First-principles data

Compound & Symmetry & Case & Functional & Remark & Result \\
\hline
TaRu5 & Cmmm & - & MACE-MPA-0 (machine-learned potential) & - & lowest optical phonon at the zone centre (negative if imaginary) 81.55 cm⁻¹ \\
BaIn2Se2Te2 & Cccm & - & PET-MAD-S 1.6 (machine-learned potential) & - & energy of formation -1.11 eV per atom \\
ordered InP0.8Sb0.2 & I-4m2 & -2% equibiaxial strain in (001) & r²SCAN & without LO-TO splitting & top optical phonon 332 cm⁻¹ \\
ordered Hf0.5Zr0.5C & Pmmn & - & r²SCAN & - & density of states within about 0.2 eV of the Fermi level 0.123 states/eV per atom \\